DFT results

Crystal	Space group	Functional	Formation enthalpy [eV/atom]
CoPtAl₂	P2₁, #4	r²SCAN	-0.75
RuBiAs	P2₁/c, #14	r²SCAN	-0.14